[PBEsol] tetragonal Mn-Fe-Pt-Ni compound MnFePtNi9 (space group No. 99), +3% shear, axes [001] and [110]: average nearest-neighbor distance ⟨dNN⟩ = 2.450 Å, shortest Mn–neighbor distance in the first coordination shell = 2.454 Å, maximum first-shell bond length around manganese = 2.521 Å
[PBE] rhombohedral HfSSe (space group No. 160), +2% strain along the [1-100] axis, no transverse cell relaxation: average nearest-neighbor distance ⟨dNN⟩ = 2.605 Å, shortest Hf–neighbor distance in the first coordination shell = 2.553 Å, maximum first-shell bond length around hafnium = 2.714 Å
[rev-vdW-DF2] rhombohedral Si3C2 (space group No. 160), -4.5% biaxial strain in (0001), no Poisson relaxation: average nearest-neighbor distance ⟨dNN⟩ = 1.881 Å, shortest C–neighbor distance in the first coordination shell = 1.587 Å, maximum first-shell bond length around carbon = 1.864 Å
[PBE] monoclinic Al4GaP4Sb (space group No. 8), -4.5% biaxial strain in (001), no Poisson relaxation: average nearest-neighbor distance ⟨dNN⟩ = 2.341 Å, shortest Al–neighbor distance in the first coordination shell = 2.308 Å, maximum first-shell bond length around aluminum = 2.584 Å